First-principles data

At the MACE-MPA-0 (machine-learned potential) level, Hg2MgTe3 (Cmc21, no. 36) shows a lowest optical phonon frequency at Γ (imaginary shown as negative) of 23.50 cm-1.
According to PET-OMat-S (machine-learned potential), NbVO4 (Pmma, no. 51) has a lowest optical phonon frequency at Γ (imaginary shown as negative) of 39.23 cm-1.
According to PBEsol, Y8MgS4 (I4/m, no. 87) has a lowest optical phonon frequency at Γ (imaginary shown as negative) of 40.78 cm-1.
At the PBEsol level, Al3Ni2CoZr3 (P-62m, no. 189) shows a lowest optical phonon frequency at Γ (imaginary shown as negative) of 135.9 cm-1.